Compound, Case, Theory, Remark, Result
"the aqueous oxidation of the Si-H bond of SiH-H on an edge of a ten-atom cage cut from silicon and capped with H, as on a (100) face (a cluster model of silicon) by ClO⁻", "3 further explicit waters, etchant at 1 mol/L, multistep oxidation", LC-ωPBE-D3(BJ)/SMD//B3LYP-D4, "this method missed its lab check; the change with temperature is unreliable; only the oxidant's O transfer was searched, and its Cl transfer may be much faster", "log₁₀(k_TST/s⁻¹) per bond (80 °C, [etchant] = 1 M) -7.0"
Si–N bond cleavage in Si(NHSiH3)(NH2)2-NH2 (a silicon nitride cluster model) by OH⁻ with N(CH3)4⁺ in aqueous solution, "1 M pre-complexed etchant, +3 explicit H2O, associative route", ωB97M-V/C-PCM//B3LYP-D4, this method missed its lab check; the change with temperature is unreliable; ωB97M-V's Si-N barriers are far below those from measured etch rates, log10(k_Eyring/s⁻¹) per bond at 80 °C with 1 mol/L pre-associated etchant -0.1